Ga2AlSbN2As2 (space group P3m1) was studied in MACE-MPA-0 (machine-learned potential), where its elastic constant C44 equals 14.41 GPa.
Within DFT (r2SCAN), In₂GaPAs₂ (space group P3m1) is found to have an elastic Debye temperature of 288.3 K.
Within DFT (PBEsol), NbW₃ (space group Fm-3m) is found to have a bulk modulus of 290 GPa.
Within DFT (PBEsol), MnPtAs (space group F-43m) is found to have a density of 10.38 g/cm³, a mean distance to the nearest neighbour of 2.565 Å, a lattice constant a of 5.924 Å and a mean distance from the As site to its 4 nearest neighbours of 2.565 Å.
Within MACE-MPA-0 (machine-learned potential), Li₂BiNbO₆ (space group R-3) (remark: without LO-TO splitting) is found to have a highest zone-center phonon of 711 cm⁻¹.
Ga₃AlSb₄ (space group P1) (Cm order with 42% unlike pairs) was studied in DFT (PBEsol), where its density equals 5.236 g/cm³ and its mean distance to the nearest neighbour equals 2.645 Å.
Within DFT (PBE), Ag₃Cu₃Sn₂ (space group Amm2) (+0.5% uniaxial strain along [010]) is found to have a lattice constant a of 4.492 Å, a lattice constant b of 11.86 Å, a lattice constant c of 10.34 Å, a density of 9.060 g/cm³, a mean distance to the nearest neighbour of 2.747 Å and a shortest distance from Sn to its first shell of neighbours of 2.758 Å.
Within PET-MAD-S 1.6 (machine-learned potential), Ga₄Al₂P₅Sb (space group Pm) is found to have a shear modulus (Hill average) of 42.95 GPa and a Young's modulus (Hill average) of 107.4 GPa.
Experimentally, Ge (Fd-3m) has a longitudinal speed of sound of 5.41 km/s, a transverse speed of sound of 3.1 km/s (293 K) and a Debye temperature of 366 K. Ge (space group P43212) was studied in GFN1-xTB (tight binding), where its longitudinal speed of sound in a polycrystal equals 4.521 km/s, its transverse speed of sound in a polycrystal equals 2.667 km/s and its elastic Debye temperature equals 312.2 K.
In₅P₃Sb₂ (space group R3m) was studied in DFT (r2SCAN), where its formation energy equals -0.26 eV per atom.
Within PBEsol+D3(BJ), CaCdS₂O₈ (space group Amm2) is found to have a formation energy of -1.89 eV per atom.
Fe₂CoPd (space group P4/mmm) (-0.8% uniaxial strain along [100]) was studied in MACE-MPA-0 (machine-learned potential), where its volume equals 12.9 Å³ per atom.